r2SCAN run on BaSrHg2P2 (P-3m1) finished: formation energy = -0.7 eV per atom
PBEsol run on KYSe2 (R-3m) finished: density ρ = 4.217 g/cm³, mean nearest-neighbor separation = 2.960 Å, length of lattice vector a = 4.147 Å, unit-cell edge length c = 22.68 Å, Y-site bond length averaged over the 6 nearest neighbours = 2.859 Å
SevenNet-l3i5 (machine-learned potential) run on As3 Cd2 Sr2 (C2/m) finished: cell volume per atom = 27 Å3/atom
HSE06 run on Ba1 O4 Pb3 (Cmmm) finished: calculated E_g (direct) = 0.903 eV
r2SCAN run on Ca1 O7 V2 Zn1 (C2) finished: transverse sound velocity v_t of the polycrystalline aggregate = 2.708 km s⁻¹, θ_D from elastic constants = 385.1 K
HSE06+D3 run on Ga7 In1 Se5 Te3 (P3m1), (0001)-plane biaxial strain: +1.5% finished: cell volume per atom = 28 Å3/atom
LDA run on Pd2 Si1 (I4/mmm), [100]–[001] shear strain: +1.12% (remark: doubtful) finished: ⟨v_F⟩ = 7.654 10⁵ m/s
HSE06 run on CuCrO4 (Cmcm) finished: magnetization M = 0.2 μB/atom
optB86b-vdW run on Zn3S2Se (P63mc), at 2 GPa finished: cell volume per atom = 20 Å3/atom
r2SCAN run on MgAu2Ga (Fm-3m), +2.4% biaxial strain in the (001) plane finished: density ρ = 11.94 g/cm³, mean nearest-neighbor separation = 2.807 Å, shortest Mg–neighbor distance in the first coordination shell = 2.807 Å, distance from Mg to its farthest first-shell neighbor = 2.807 Å, lattice strain perpendicular to the (001) planes = -4.573 %
PBEsol run on Gd1 In4 La3 (P4/mmm) finished: magnetization M = 0.9 μB/atom
RPA@r²SCAN run on Cu4 Mo1 Rh1 (F-43m) finished: formation energy = 0.1 eV per atom